First-principles data

At the r2SCAN level, Rh$_{7}$Sn in Fm$\bar{3}$m shows a reflectance (450 nm) of 67 %, a reflectance (550 nm) of 76 %, a reflectance (633 nm) of 79 % and a reflectance (650 nm) of 79 %.
According to r2SCAN, Sc4Ni3Zn in P4/mmm has a reflectance (450 nm) of 40 %, a reflectance (550 nm) of 35 %, a reflectance (633 nm) of 34 % and a reflectance (650 nm) of 35 %.
According to r2SCAN, Ti6GaP2 in P-62m has a reflectance (450 nm) of 49 %, a reflectance (550 nm) of 48 %, a reflectance (633 nm) of 62 % and a reflectance (650 nm) of 62 %.
At the r2SCAN level, MgMn$_{2}$C in P6$_{3}$/mmc shows a reflectance (450 nm) of 44 %, a reflectance (550 nm) of 45 %, a reflectance (633 nm) of 51 % and a reflectance (650 nm) of 51 %.
At the r2SCAN level, Ca$_{3}$Au in Cmcm shows a reflectance (450 nm) of 64 %, a reflectance (550 nm) of 71 %, a reflectance (633 nm) of 70 % and a reflectance (650 nm) of 69 %.
At the r2SCAN level, La5PtAg4 in P4/mmm shows a reflectance (450 nm) of 45 %, a reflectance (550 nm) of 54 %, a reflectance (633 nm) of 47 % and a reflectance (650 nm) of 48 %.
At the r2SCAN level, Y3RuAl3Ge2 in P-62m shows a reflectance (450 nm) of 52 %, a reflectance (550 nm) of 46 %, a reflectance (633 nm) of 48 % and a reflectance (650 nm) of 47 %.
According to r2SCAN, Ti8Mo2Os in C2/m has a reflectance (450 nm) of 53 %, a reflectance (550 nm) of 52 %, a reflectance (633 nm) of 53 % and a reflectance (650 nm) of 53 %.
According to r2SCAN, LaPd$_{4}$B in P6/mmm has a reflectance (450 nm) of 52 %, a reflectance (550 nm) of 58 %, a reflectance (633 nm) of 55 % and a reflectance (650 nm) of 55 %.
According to r2SCAN, CaScGa2 in P4/mmm has a reflectance (450 nm) of 56 %, a reflectance (550 nm) of 58 %, a reflectance (633 nm) of 55 % and a reflectance (650 nm) of 54 %.
At the r2SCAN level, Pd8SbAs2 in C2/m shows a reflectance (450 nm) of 45 %, a reflectance (550 nm) of 54 %, a reflectance (633 nm) of 59 % and a reflectance (650 nm) of 60 %.
At the r2SCAN level, CaZn$_{10}$Al$_{2}$ in Fmmm shows a reflectance (450 nm) of 76 %, a reflectance (550 nm) of 76 %, a reflectance (633 nm) of 75 % and a reflectance (650 nm) of 74 %.